Calculated properties

[diffusion Monte Carlo on cohesion (with LDA's fixed nodes, against r²SCAN)] Cs2KLi2I5 (C2/m): ΔE_coh (DMC − DFT) = 0.14 eV/atom